Relaxed structures from a DFT study of H on O's site in a stack of amorphous Ta2O5 between TiN(001) electrodes with 5.2 more O per nm²

They can include metastable forms and reference structures, such as a clean host or a free molecule. Learned potentials proposed many of the starting structures, and made any amorphous part.

A periodic cell (HN65O111Ta40Ti65), relaxed in r2SCAN:
282
Lattice="10.79 0 0 0 10.79 0 -1.1909 1.031 29.9205" pbc="T T T"
Ti 9.582 1.339 0.026
Ti 10.382 7.901 0.004
Ti 7.065 2.899 0.061
Ti 0.545 3.777 0.098
Ti 6.29 7.143 0.095
Ti 1.277 10.43 0.107
N 5.002 2.52 0.249
N 2.552 4.203 0.203
N 0.027 5.871 0.246
N 4.164 6.721 0.243
N 8.347 7.503 0.237
N 7.5 0.864 0.285
N 0.907 1.719 0.279
N 9.155 3.334 0.301
N 6.718 4.992 0.281
N 1.732 8.374 0.274
N 5.88 9.201 0.264
N 10 10.009 0.281
N 3.345 0.081 0.367
Ti 5.439 0.459 0.372
N 5.436 0.468 2.314
N 9.592 1.296 2.322
Ti 0.882 1.719 2.335
Ti 4.976 2.58 2.337
N 7.088 2.947 2.314
Ti 9.172 3.391 2.335
N 0.459 3.794 2.285
Ti 2.541 4.198 2.309
N 4.606 4.622 2.288
Ti 6.691 5.031 2.307
N 8.759 5.438 2.342
Ti 0.029 5.865 2.296
N 2.109 6.275 2.297
Ti 4.173 6.684 2.289
N 6.265 7.093 2.279
Ti 8.345 7.502 2.319
N 10.415 7.927 2.291
Ti 1.722 8.339 2.31
N 3.776 8.764 2.316
N 7.927 9.586 2.304
Ti 10.001 9.994 2.325
N 1.273 10.42 2.296
Ti 7.55 0.874 2.365
N 2.945 2.137 2.357
Ti 5.848 9.141 2.351
Ti 3.32 10.849 2.371
Ti 5.436 0.449 4.385
N 7.506 0.872 4.448
N 0.865 1.712 4.434
N 5.017 2.543 4.435
N 9.166 3.367 4.447
Ti 0.456 3.791 4.428
N 2.529 4.207 4.415
Ti 4.596 4.629 4.441
N 6.672 5.033 4.445
N 0.034 5.855 4.426
N 4.182 6.688 4.421
Ti 6.255 7.103 4.409
N 8.333 7.514 4.435
N 1.69 8.347 4.421
N 5.847 9.169 4.442
Ti 7.928 9.585 4.447
N 9.992 10.006 4.43
Ti 1.274 10.422 4.421
Ti 9.574 1.292 4.466
Ti 2.949 2.135 4.501
Ti 7.082 2.955 4.498
Ti 8.751 5.443 4.499
Ti 2.106 6.274 4.459
Ti 10.412 7.922 4.455
Ti 3.758 8.752 4.465
N 3.351 10.836 4.461
Ti 7.481 0.835 6.531
Ti 0.849 1.687 6.535
Ti 5.02 2.536 6.545
Ti 2.518 4.213 6.521
Ti 4.211 6.684 6.531
Ti 1.683 8.365 6.523
Ti 5.837 9.159 6.546
Ti 10.005 10.006 6.528
Ti 3.364 10.83 6.545
N 5.429 0.456 6.566
N 9.563 1.291 6.595
N 2.943 2.124 6.587
N 7.091 2.957 6.608
Ti 9.183 3.376 6.562
N 0.446 3.781 6.605
N 4.603 4.617 6.591
Ti 6.66 5.077 6.566
N 8.737 5.446 6.642
Ti 0.011 5.844 6.55
N 2.103 6.275 6.578
N 6.248 7.104 6.574
Ti 8.289 7.525 6.564
N 10.396 7.927 6.582
N 3.759 8.756 6.584
N 7.914 9.587 6.59
N 1.279 10.423 6.595
N 7.474 0.881 8.643
N 0.861 1.688 8.554
Ti 2.997 2.15 8.561
N 5.03 2.51 8.641
Ti 7.055 2.937 8.578
N 2.532 4.19 8.57
N 0.024 5.817 8.634
N 4.182 6.693 8.634
N 8.292 7.52 8.622
N 1.651 8.357 8.569
N 5.823 9.164 8.571
N 10.009 10.001 8.611
N 3.355 10.877 8.627
Ti 9.538 1.27 8.721
N 9.155 3.374 8.691
N 6.663 5.042 8.699
Ti 8.74 5.458 8.741
Ti 2.084 6.228 8.709
Ti -0.346 7.973 8.686
Ti 3.697 8.714 8.708
Ti 0.47 3.759 8.821
Ti 5.45 0.406 8.933
Ti 4.597 4.646 8.854
Ti 7.932 9.584 8.857
Ti 1.267 10.499 8.9
Ti 6.206 7.168 9.032
O 3.353 8.948 10.541
O 9.683 1.081 10.631
O 2.076 6.166 10.608
O 10.352 7.884 10.574
O 0.867 3.371 10.655
O 4.458 4.426 10.66
O 7.747 9.582 10.674
O 5.293 10.812 10.703
O 6.151 7.492 10.804
O 1.518 10.983 10.754
O 8.662 5.723 11
H 7.738 6.012 11.107
O 3.587 1.771 11.392
Ta 3.448 10.537 11.473
Ta 0.233 1.861 11.586
O 6.486 3.084 11.823
Ta 6.643 8.976 12.098
Ta 4.431 3.3 12.192
Ta 9.771 7.268 12.155
O 9.705 3.048 12.406
Ta 2 5.722 12.354
O 2.675 4.024 12.728
O 4.737 9.497 12.681
O 0.167 5.896 12.822
O 8.117 7.928 12.773
Ta 7.957 3.551 12.87
O -0.036 8.637 13.05
O 3.013 7.029 13.145
O 0.87 1.048 13.185
O 2.564 9.969 13.205
O 7.07 10.524 13.207
O 5.038 4.899 13.315
O 7.656 5.22 13.646
O 5.761 7.662 13.668
O 4.599 2.282 13.924
Ta 0.696 10.076 14.029
O 9.592 10.731 14.101
Ta 3.85 8.531 14.19
O 7.784 2.36 14.252
Ta 5.958 5.922 14.527
Ta 7.931 11.234 14.736
O 1.826 8.47 14.975
O 4.426 6.877 15.521
O 4.372 9.725 15.538
Ta 4.869 2.58 15.727
O 5.896 4.134 15.708
O 7.489 9.607 15.701
O 6.151 1.006 15.822
O 9.916 7.97 15.881
O 0.632 10.48 15.882
O 3.206 3.451 16.045
O 7.293 6.4 16.005
O 1.105 5.797 16.221
O 8.998 1.026 16.532
O 0.684 2.73 16.549
Ta 0.981 7.609 16.561
Ta 8.186 8.115 16.64
Ta 0.187 1.08 17.125
Ta 1.935 4.261 17.244
Ta 5.426 10.363 17.152
O 5.879 8.481 17.3
O 4.314 1.411 17.387
O 2.688 8.022 17.362
O 7.804 3.292 17.564
Ta 4.326 7.04 17.578
Ta 7.33 5.135 17.799
O 5.556 5.57 17.816
O 3.1 5.543 17.899
O 8.625 6.562 18.012
O 8.727 9.047 18.131
O 1.662 11.303 18.176
O 6.843 11.101 18.26
Ta 8.192 1.619 18.365
O 0.3 7.734 18.373
O 4.142 10.132 18.642
O 2.599 3.009 18.723
O 0.572 4.442 18.677
O 10.022 1.307 18.79
Ta 3.195 1.148 19.151
O 4.62 7.614 19.323
Ta 9.525 7.741 19.507
O 7.313 5.051 19.639
O 8.047 2.309 20.123
O 7.519 7.907 20.194
Ta 1.218 3.668 20.263
O 4.71 1.327 20.369
Ta 3.635 8.871 20.352
O 2.535 10.468 20.642
O 1.921 1.896 20.725
O 9.386 6.33 20.668
O 2.424 4.85 20.932
O 9.714 9.121 20.861
O -0.441 3.486 21.184
Ta 7.28 6.272 21.249
O 2.735 7.505 21.16
O 7.058 10.598 21.171
O 5.401 5.972 21.39
O 4.805 9.318 21.67
Ta 8.542 3.095 21.822
Ta 8.107 9.224 21.858
Ta 5.646 0.89 22.015
Ta 3.609 5.922 22.175
O 7.967 4.774 22.321
O 6.724 2.309 22.355
Ta 2.052 11.546 22.42
O 7.472 7.604 22.679
O 3.97 1.467 22.915
O 0.392 11.074 23.035
O 3.989 4.351 23.149
O 1.84 5.962 23.212
O 9.196 2.19 23.317
O 1.787 2.456 23.31
O 8.769 10.122 23.349
O 4.235 7.301 23.382
O 2.815 9.999 23.447
O 5.794 10.445 23.597
Ta 4.419 9.155 23.794
Ta 3.314 2.959 24.355
Ta 9.686 11.485 24.406
Ta 1.359 5.91 24.947
O 0.409 7.622 24.987
O 5.141 3.053 25.27
O 2.418 4.264 25.337
O -0.279 5.039 25.431
O 0.288 1.357 25.554
O 4.553 8.753 25.632
O 8.341 1.237 25.748
O 2.992 1.47 25.676
O 7.834 4.253 25.842
O 9.539 9.993 25.863
O 5.448 5.925 25.956
O 2.606 6.883 26.015
O 1.293 9.82 26.309
Ta 6.056 4.188 26.355
O 9.173 7.197 26.41
Ta -0.107 8.556 26.519
Ta 9.134 5.406 26.701
Ta 4.292 7.182 26.742
Ta 1.658 11.66 26.824
Ta 8.756 11.182 27.407
O 1.839 2.51 28.026
O 7.566 5.966 28.029
O 0.736 7.601 28.035
O 5.789 3.719 28.116
O 3.639 5.851 28.12
O 9.31 9.236 28.141
O 7.028 10.694 28.082
O -0.119 11.451 28.122
O 8.489 2.181 28.185
O -0.697 4.814 28.177
O 5.011 8.128 28.195
O 2.693 10.529 28.18
Ti 1.783 3.053 29.704
Ti 7.543 6.365 29.734
Ti 0.94 7.383 29.801
Ti 2.616 9.903 29.819
Ti 3.407 5.645 29.854
Ti 6.72 10.642 29.877

A periodic cell (HN65O111Ta40Ti65), relaxed in r2SCAN:
282
Lattice="10.79 0 0 0 10.79 0 -1.1909 1.031 29.9205" pbc="T T T"
Ti 9.592 1.36 0.048
Ti 10.395 7.924 0.023
Ti 7.075 2.923 0.086
Ti 0.553 3.8 0.122
Ti 6.298 7.169 0.115
Ti 1.286 10.452 0.123
N 2.562 4.226 0.236
N 7.511 0.886 0.313
N 0.918 1.738 0.31
N 5.009 2.544 0.274
N 9.168 3.353 0.322
N 6.721 5.014 0.302
N 0.043 5.895 0.265
N 4.174 6.746 0.276
N 8.354 7.529 0.255
N 1.743 8.398 0.301
N 5.891 9.224 0.292
N 10.012 10.031 0.312
N 3.354 0.105 0.397
Ti 5.45 0.484 0.404
N 5.446 0.491 2.349
N 7.097 2.97 2.338
N 0.47 3.815 2.311
Ti 2.554 4.22 2.336
N 4.614 4.645 2.331
Ti 6.698 5.053 2.332
N 8.766 5.46 2.342
Ti 0.041 5.886 2.326
N 2.122 6.297 2.329
Ti 4.18 6.705 2.316
N 6.273 7.115 2.308
Ti 8.356 7.526 2.344
N 10.424 7.951 2.316
Ti 1.729 8.362 2.341
N 7.936 9.611 2.337
N 1.281 10.443 2.333
Ti 3.33 0.082 2.404
Ti 7.558 0.897 2.395
N 9.601 1.318 2.354
Ti 0.892 1.742 2.369
N 2.954 2.159 2.394
Ti 4.987 2.599 2.37
Ti 9.18 3.409 2.362
N 3.785 8.787 2.351
Ti 5.859 9.167 2.382
Ti 10.007 10.019 2.354
Ti 5.445 0.48 4.418
N 2.536 4.227 4.45
Ti 6.269 7.122 4.445
N 1.697 8.368 4.447
N 7.516 0.896 4.485
Ti 9.584 1.319 4.5
N 0.872 1.735 4.478
Ti 2.951 2.158 4.542
N 5.026 2.565 4.473
Ti 7.098 2.983 4.532
N 9.175 3.394 4.481
Ti 0.459 3.816 4.459
Ti 4.612 4.645 4.49
N 6.685 5.053 4.48
Ti 8.754 5.465 4.472
N 0.038 5.877 4.452
Ti 2.114 6.294 4.494
N 4.194 6.708 4.455
N 8.338 7.534 4.466
Ti 10.41 7.94 4.484
Ti 3.773 8.772 4.506
N 5.855 9.192 4.479
Ti 7.933 9.605 4.486
N 9.997 10.029 4.462
Ti 1.277 10.443 4.475
N 3.359 10.858 4.493
Ti 1.684 8.37 6.543
N 5.44 0.481 6.609
Ti 7.501 0.884 6.581
N 9.572 1.32 6.645
Ti 0.842 1.727 6.581
N 2.948 2.146 6.624
Ti 5.047 2.551 6.592
Ti 9.175 3.419 6.605
N 0.453 3.806 6.629
Ti 2.521 4.234 6.562
Ti 6.704 5.082 6.619
N 8.744 5.466 6.628
Ti -0.011 5.858 6.571
N 2.11 6.293 6.61
Ti 4.233 6.7 6.569
N 6.258 7.122 6.616
Ti 8.294 7.515 6.604
N 10.394 7.947 6.603
N 3.769 8.773 6.607
Ti 5.855 9.195 6.588
N 7.918 9.607 6.632
Ti 9.981 10.028 6.562
N 1.275 10.445 6.636
Ti 3.375 10.852 6.577
N 7.106 2.981 6.656
N 4.618 4.632 6.66
Ti 2.974 2.154 8.595
N 2.558 4.216 8.621
N 0.01 5.856 8.641
N 1.651 8.367 8.595
N 5.811 9.209 8.621
N 9.987 10.027 8.644
N 7.49 0.9 8.705
N 0.881 1.728 8.665
N 5.036 2.516 8.657
Ti 7.115 2.963 8.703
N 9.18 3.427 8.712
N 6.687 5.074 8.74
Ti 2.113 6.279 8.711
N 4.185 6.688 8.678
N 8.295 7.512 8.662
Ti 10.424 7.967 8.706
Ti 3.731 8.748 8.694
N 3.348 10.881 8.659
Ti 9.565 1.284 8.805
Ti 4.595 4.616 8.825
Ti 1.244 10.432 8.808
Ti 0.47 3.827 8.871
Ti 7.904 9.627 8.891
Ti 5.425 0.485 8.974
Ti 6.212 7.145 9.048
Ti 8.754 5.494 9.099
O 2.007 6.189 10.634
O 10.308 7.941 10.576
O 3.391 8.898 10.556
O 9.792 1.231 10.693
O 0.806 3.577 10.669
O 7.666 9.571 10.714
O 1.422 10.761 10.737
O 4.613 4.087 10.774
O 6.106 7.473 10.81
O 5.089 11.152 10.78
O 7.167 3.216 10.957
H 6.29 3.69 10.963
O 8.878 5.641 10.99
Ta 0.586 1.808 11.442
O 2.914 1.846 11.374
Ta 3.359 10.489 11.432
Ta 9.635 7.2 12.077
Ta 6.608 8.874 12.132
Ta 3.937 3.281 12.324
Ta 1.823 5.816 12.376
O 10.01 3.151 12.506
Ta 8.266 3.61 12.546
O 4.716 9.437 12.636
O 2.347 4.063 12.885
O 8.082 7.889 12.863
O 0.058 6.003 12.966
O -0.086 8.629 12.988
O 0.837 1.017 13.134
O 2.973 7.009 13.116
O 2.548 9.95 13.19
O 7.008 10.449 13.207
O 4.927 4.741 13.281
O 7.632 5.127 13.502
O 5.712 7.543 13.6
O 7.72 2.299 13.74
O 4.503 2.137 13.775
Ta 0.645 10.017 13.955
O 9.559 10.729 14.053
Ta 3.839 8.492 14.16
Ta 5.994 5.799 14.423
Ta 7.91 0.511 14.611
O 1.808 8.435 14.923
O 4.421 6.835 15.454
O 4.389 9.709 15.479
Ta 4.815 2.526 15.628
O 5.885 4.04 15.6
O 6.166 1.056 15.71
O 7.439 9.694 15.706
O 9.857 7.947 15.826
O 0.558 10.387 15.845
O 3.183 3.438 15.947
O 7.26 6.36 15.9
O 1.063 5.778 16.191
O 8.981 1.116 16.426
O 0.697 2.686 16.479
Ta 0.927 7.601 16.499
Ta 8.115 8.134 16.572
Ta 0.177 1.033 17.039
Ta 5.489 10.337 17.049
Ta 1.901 4.23 17.182
O 5.909 8.442 17.222
O 4.329 1.399 17.277
O 2.659 7.979 17.293
O 7.836 3.329 17.506
Ta 4.292 6.991 17.488
O 5.522 5.509 17.701
Ta 7.311 5.143 17.759
O 3.077 5.507 17.835
O 8.564 6.595 17.949
O 8.694 9.056 18.059
O 1.678 11.292 18.09
O 6.848 11.142 18.182
Ta 8.208 1.639 18.289
O 0.264 7.749 18.312
O 0.566 4.395 18.628
O 4.196 10.122 18.55
O 10.015 1.219 18.708
O 2.612 2.98 18.656
Ta 3.209 1.115 19.076
O 4.63 7.585 19.226
Ta 9.491 7.767 19.445
O 7.265 5.071 19.593
O 8.09 2.33 20.055
Ta 1.243 3.641 20.217
O 7.503 7.927 20.166
O 4.724 1.313 20.306
Ta 3.683 8.851 20.281
O 9.366 6.328 20.577
O 2.573 10.444 20.561
O 1.939 1.866 20.669
O 9.714 9.117 20.825
O 2.432 4.834 20.896
O -0.406 3.463 21.148
O 2.772 7.497 21.102
O 7.091 10.609 21.133
Ta 7.284 6.281 21.208
O 5.406 5.978 21.368
O 4.839 9.297 21.612
Ta 8.563 3.085 21.776
Ta 8.123 9.232 21.844
Ta 5.658 0.889 21.954
Ta 3.61 5.92 22.145
O 6.737 2.312 22.284
O 7.995 4.769 22.256
Ta 2.075 11.538 22.377
O 7.498 7.6 22.649
O 3.996 1.46 22.876
O 0.42 11.079 23.012
O 3.995 4.347 23.12
O 1.849 5.978 23.192
O 9.203 2.18 23.284
O 1.816 2.441 23.272
O 4.248 7.298 23.35
O 8.798 10.123 23.334
O 2.842 9.988 23.389
O 5.821 10.431 23.538
Ta 4.444 9.147 23.753
Ta 3.33 2.96 24.334
Ta 9.707 11.494 24.399
Ta 1.367 5.924 24.933
O 0.431 7.64 25
O 5.146 3.084 25.27
O 2.414 4.26 25.297
O -0.268 5.063 25.447
O 0.308 1.366 25.545
O 4.559 8.753 25.599
O 8.369 1.256 25.744
O 3.006 1.48 25.67
O 7.843 4.275 25.871
O 9.557 10.008 25.866
O 5.465 5.952 25.99
O 2.623 6.866 26.009
O 1.312 9.84 26.324
Ta 6.062 4.207 26.373
O 9.195 7.216 26.43
Ta -0.091 8.575 26.533
Ta 9.148 5.426 26.73
Ta 4.297 7.211 26.752
Ta 1.676 11.681 26.831
Ta 8.773 11.206 27.412
O 1.855 2.525 28.043
O 5.795 3.741 28.133
O 3.64 5.884 28.139
O 7.594 5.994 28.06
O 0.757 7.63 28.054
O 7.047 10.72 28.099
O -0.107 11.477 28.134
O 8.501 2.197 28.204
O -0.676 4.829 28.198
O 4.997 8.166 28.208
O 9.328 9.266 28.156
O 2.7 10.559 28.202
Ti 1.796 3.071 29.724
Ti 7.557 6.389 29.77
Ti 0.948 7.407 29.823
Ti 2.625 9.93 29.843
Ti 3.419 5.668 29.872
Ti 6.732 10.664 29.896

A periodic cell (HN65O111Ta40Ti65), relaxed in r2SCAN:
282
Lattice="10.79 0 0 0 10.79 0 -1.1909 1.031 29.9205" pbc="T T T"
Ti 9.591 1.346 0.024
Ti 7.069 2.905 0.05
Ti 0.553 3.782 0.083
Ti 6.296 7.153 0.085
Ti 1.287 10.435 0.105
N 2.56 4.208 0.205
N 0.039 5.878 0.238
N 4.173 6.728 0.243
N 8.353 7.511 0.228
N 7.508 0.872 0.283
N 0.915 1.728 0.277
N 5.011 2.528 0.252
N 9.167 3.34 0.295
N 6.72 4.996 0.276
N 1.741 8.38 0.268
N 5.889 9.208 0.262
N 10.008 10.015 0.276
N 3.354 0.088 0.366
Ti 5.446 0.467 0.372
N 5.445 0.474 2.317
N 9.6 1.303 2.319
Ti 0.9 1.726 2.331
Ti 4.989 2.582 2.349
N 7.098 2.955 2.312
Ti 9.174 3.395 2.326
N 0.469 3.8 2.283
Ti 2.56 4.204 2.303
N 4.613 4.629 2.294
Ti 6.691 5.033 2.301
N 8.766 5.444 2.31
Ti 0.047 5.873 2.288
N 2.121 6.281 2.293
Ti 4.175 6.691 2.286
N 6.273 7.099 2.276
Ti 8.362 7.505 2.31
N 10.425 7.934 2.28
Ti 1.723 8.349 2.308
N 3.785 8.771 2.315
N 7.935 9.594 2.297
Ti 9.999 9.999 2.319
N 1.282 10.428 2.291
Ti 7.548 0.884 2.359
N 2.954 2.144 2.357
Ti 5.866 9.153 2.351
Ti 3.338 10.857 2.369
Ti 5.444 0.453 4.388
N 7.518 0.877 4.446
N 0.869 1.718 4.422
N 9.178 3.38 4.438
Ti 0.452 3.799 4.436
N 2.535 4.214 4.413
N 6.687 5.04 4.447
Ti 8.754 5.451 4.436
N 0.038 5.863 4.42
N 4.193 6.694 4.418
Ti 6.267 7.107 4.411
N 8.342 7.519 4.43
Ti 10.418 7.925 4.447
N 1.701 8.352 4.414
N 5.856 9.173 4.437
Ti 7.936 9.59 4.441
N 10.004 10.011 4.421
Ti 1.284 10.428 4.413
Ti 9.588 1.302 4.461
Ti 2.946 2.147 4.507
N 5.026 2.552 4.463
Ti 7.106 2.966 4.51
Ti 4.611 4.643 4.451
Ti 2.12 6.277 4.455
Ti 3.773 8.751 4.464
N 3.359 10.841 4.46
Ti 7.496 0.849 6.54
Ti 0.86 1.683 6.511
Ti 5.027 2.542 6.54
Ti 9.179 3.422 6.547
Ti 2.521 4.228 6.527
Ti -0.002 5.864 6.542
Ti 4.219 6.686 6.52
Ti 1.684 8.367 6.51
Ti 5.866 9.164 6.525
Ti 10.003 9.992 6.513
Ti 3.375 10.834 6.545
N 5.441 0.462 6.575
N 9.574 1.3 6.582
N 2.944 2.133 6.584
N 7.105 2.968 6.612
N 0.45 3.793 6.6
N 4.619 4.622 6.617
Ti 6.697 5.083 6.58
N 8.748 5.455 6.579
N 2.107 6.283 6.579
N 6.262 7.108 6.572
Ti 8.314 7.5 6.563
N 10.403 7.933 6.574
N 3.771 8.758 6.58
N 7.93 9.587 6.584
N 1.285 10.424 6.579
N 0.864 1.689 8.546
Ti 2.863 2.142 8.538
N 7.495 0.88 8.633
Ti 7.19 2.975 8.57
N 2.534 4.207 8.566
N 0.015 5.841 8.622
N 4.183 6.699 8.649
N 8.315 7.513 8.636
N 1.659 8.364 8.563
N 5.847 9.169 8.56
N 10.022 10.007 8.595
N 3.358 10.88 8.61
Ti 9.594 1.248 8.705
N 5.05 2.501 8.72
N 9.163 3.407 8.709
N 6.7 5.056 8.716
Ti 2.087 6.239 8.716
Ti -0.335 7.977 8.694
Ti 3.698 8.707 8.701
Ti 0.438 3.787 8.798
Ti 4.586 4.735 8.845
Ti 5.484 0.309 8.901
Ti 7.964 9.595 8.873
Ti 1.284 10.479 8.911
Ti 8.747 5.526 9.11
Ti 6.224 7.187 9.056
H 4.978 2.482 9.745
O 3.355 8.966 10.536
O 9.683 1.078 10.616
O 0.868 3.356 10.637
O 4.452 4.397 10.647
O 2.048 6.179 10.611
O -0.41 7.976 10.574
O 7.763 9.591 10.674
O 5.295 10.818 10.681
O 1.532 10.999 10.742
O 6.073 7.582 10.8
O 8.875 5.755 10.92
O 3.621 1.787 11.391
Ta 3.449 10.55 11.474
Ta 0.203 1.88 11.593
O 6.454 3.081 11.837
Ta 9.718 7.214 12.075
Ta 6.642 8.986 12.103
Ta 4.396 3.34 12.242
O 9.664 3.068 12.383
Ta 1.984 5.762 12.367
O 2.638 4.051 12.742
O 4.735 9.528 12.691
O 8.116 7.94 12.758
Ta 7.921 3.556 12.881
O 0.174 5.951 12.867
O -0.064 8.637 13.037
O 3.037 7.05 13.131
O 0.851 1.038 13.165
O 2.553 9.972 13.196
O 7.058 10.556 13.197
O 5.022 4.923 13.324
O 7.647 5.243 13.626
O 5.768 7.689 13.675
O 4.579 2.293 13.94
Ta 0.667 10.044 14.001
O 9.577 10.755 14.1
Ta 3.84 8.557 14.19
O 7.77 2.381 14.273
Ta 5.963 5.953 14.528
Ta 7.92 11.245 14.731
O 1.828 8.464 14.966
O 4.426 6.891 15.521
O 4.361 9.739 15.547
Ta 4.868 2.593 15.744
O 5.893 4.149 15.706
O 7.48 9.618 15.698
O 6.14 1.016 15.828
O 9.898 7.968 15.886
O 0.594 10.439 15.881
O 3.202 3.462 16.049
O 7.286 6.406 16.004
O 1.092 5.807 16.223
O 8.988 1.039 16.531
O 0.688 2.715 16.54
Ta 0.965 7.623 16.554
Ta 8.171 8.127 16.645
Ta 0.184 1.059 17.108
Ta 1.914 4.263 17.235
Ta 5.425 10.368 17.156
O 5.879 8.488 17.301
O 4.314 1.428 17.399
O 2.675 8.027 17.36
O 7.8 3.299 17.569
Ta 4.307 7.037 17.574
Ta 7.321 5.139 17.805
O 5.548 5.574 17.818
O 3.087 5.544 17.893
O 8.608 6.573 18.017
O 8.721 9.059 18.132
O 1.666 11.3 18.165
O 6.841 11.109 18.264
Ta 8.196 1.62 18.361
O 0.291 7.743 18.371
O 4.139 10.139 18.642
O 2.584 3.015 18.719
O 0.557 4.444 18.671
O 10.025 1.288 18.78
Ta 3.187 1.156 19.147
O 4.612 7.619 19.316
Ta 9.519 7.752 19.505
O 7.306 5.054 19.645
O 8.06 2.314 20.123
O 7.512 7.919 20.196
Ta 1.215 3.677 20.257
Ta 3.632 8.877 20.347
O 4.705 1.338 20.367
O 2.534 10.475 20.643
O 1.914 1.903 20.723
O 9.377 6.339 20.665
O 2.423 4.859 20.922
O 9.708 9.128 20.863
O -0.439 3.499 21.186
Ta 7.28 6.281 21.249
O 2.729 7.512 21.156
O 7.053 10.61 21.167
O 5.397 5.982 21.389
O 4.805 9.314 21.665
Ta 8.543 3.107 21.818
Ta 8.1 9.234 21.858
Ta 5.645 0.904 22.007
Ta 3.606 5.929 22.167
O 6.72 2.325 22.349
O 7.967 4.785 22.324
Ta 2.053 11.554 22.416
O 7.467 7.615 22.68
O 3.967 1.475 22.913
O 0.394 11.08 23.035
O 3.986 4.358 23.143
O 1.833 5.962 23.205
O 9.195 2.198 23.313
O 1.784 2.464 23.308
O 8.766 10.134 23.347
O 4.226 7.306 23.381
O 2.817 10.006 23.443
O 5.793 10.454 23.587
Ta 4.421 9.162 23.784
Ta 3.313 2.968 24.349
Ta 9.689 11.494 24.399
Ta 1.359 5.915 24.941
O 0.414 7.631 24.982
O 5.144 3.06 25.261
O 2.419 4.273 25.336
O -0.28 5.049 25.426
O 0.29 1.367 25.553
O 4.563 8.76 25.624
O 8.345 1.247 25.746
O 2.995 1.48 25.674
O 7.837 4.266 25.835
O 9.546 10.003 25.858
O 5.45 5.931 25.952
O 2.609 6.891 26.009
Ta 6.059 4.194 26.346
O 1.301 9.83 26.304
O 9.177 7.208 26.404
Ta -0.1 8.566 26.512
Ta 9.134 5.419 26.698
Ta 4.294 7.192 26.73
Ta 1.662 11.67 26.82
Ta 8.763 11.193 27.402
O 1.848 2.52 28.027
O 7.579 5.975 28.033
O 0.744 7.61 28.029
O 5.793 3.725 28.108
O 3.641 5.859 28.115
O 9.318 9.245 28.134
O 7.035 10.705 28.078
O -0.111 11.46 28.119
O 8.497 2.19 28.183
O -0.685 4.821 28.169
O 5.007 8.137 28.19
O 2.698 10.537 28.178
Ti 1.793 3.059 29.704
Ti 7.552 6.373 29.743
Ti 3.419 5.654 29.847
Ti 0.947 7.393 29.794
Ti 2.624 9.911 29.816
Ti 9.202 8.939 29.916
Ti 6.728 10.648 29.874
